Q: What does OFR2 give for c-TiS<sub>2</sub> (-1.5% biaxial strain in the (110) plane)?
A: The elastic strain energy is 3.582 meV per atom and the mean in-plane normal stress in the tension-positive convention is -1.805 GPa.

Task: estimate the optPBE-vdW result for zinc-blende HgS (-1% uniaxial strain along [001]).
Answer: elastic strain energy 0.152 meV per atom and uniaxial normal stress (compression negative) -0.165 GPa

Task: estimate the DFT-LDA result for InSb-I (-1% uniaxial strain along [110]).
Answer: elastic strain energy 0.563 meV per atom and uniaxial normal stress (compression negative) -0.553 GPa

Task: estimate the optB88-vdW result for Ba1 Ni1 O3 (P63mc) (-3% [11-20] uniaxial strain) (remark: doubtful).
Answer: elastic strain energy 6.300 meV per atom and uniaxial normal stress (compression negative) -5.151 GPa